r2SCAN+rVV10//rev-vdW-DF2 run on elementary step AlCl3* + NiCl2* → AlCl4* + NiCl* on Al-terminated NiAl(100) (remark: this method puts whole depositions too far uphill) finished: reaction energy relative to isolated adsorbed species, without coadsorbate interactions = 0.36 eV